DFT results

clean TiN(100) versus amorphous SiO2 with a surface OH density of 4.1 per nm², initial uptake of tricarbonyl(trimethylenemethane)ruthenium after the inhibitor acetylacetone (enol) (100 Pa; a full layer wherever it stays), precursor supplied at 10 Pa | transition-state theory on r²SCAN+rVV10 (no better than guessing on published processes) (remark: this method missed its lab check on sticking probabilities; first steps on ideal surfaces, not a film's selectivity; one patch of a glass that a learned potential made; the reference surface relaxed to a lower form; the slab has a lower form; this approach missed its lab check on selectivity; uptake on TiN(100) may be too low) | base-10 logarithm of the TiN(100)-to-SiO2 uptake rate ratio at 150 °C -31.6